Crystal, System, Functional, Remark, Shortest bond length Zn-O [Å], Longest bond length Zn-O [Å], Bond length Zn-O (to the adsorbate) [Å]
hydroxylated (0001) slab of wurtzite ZnO (bridging OH: 5.6 nm⁻²), "surface Zn atom (bonded to 3 O, and to O of the adsorbate; 1.2 Å below the adsorbate-free surface's top heavy atom; one of 2 alike) beside intact adsorbed H2O2, at a coverage of 0.92/nm²", r2SCAN+rVV10, "the slab has an unscreened polarization field; at best metastable, as a reacted form is lower; a bond of the surface opens", 2.00, 2.02, 2.09